Computed values

Formula; Symmetry; Functional; Remark; Result
tetragonal ordered CaMg0.5Hg0.5Sb2; I-4m2; SOGGA; doubtful: the k-mesh, or the interpolation on it, may be too coarse; density of states within about 0.2 eV of the Fermi energy 0.172 states/eV per atom
monoclinic ordered CoSi0.5Ge0.5; P2_1; PET-OMat-S (machine-learned potential); -; E_f -0.4 eV/atom